- B1 silicon carbide, +3% biaxial strain in the (001) plane, other dimensions held: DFT (PBEsol) average nearest-neighbor distance 2.018 Å, minimum distance from C to its nearest neighbors 2.018 Å, longest C–neighbour distance in the first coordination sphere 2.079 Å
- CdBe3SSe3 in R3m: WC E$_{form}$ -0.73 eV per atom